- hexagonal-diamond Ge [P63/mmc], started as lonsdaleite: PBEsol bulk modulus 66 GPa; vs lab value: Ge (diamond, Fd-3m): bulk modulus 76 GPa
- CdHg2Se3 [Cm]: PET-OMAD-S (machine-learned potential) bulk modulus 50 GPa
- Ge3Si3N8 [C2]: SevenNet-0 (machine-learned potential) bulk modulus 220 GPa
- c-zirconia: PBEsol bulk modulus 255 GPa; vs lab value: ZrO2 (cubic, Fm-3m): bulk modulus 239 GPa (film, nanostructure, nanocrystalline, 5-10 nm grains, stabilizer-free, derived from indentation, nanoindentation)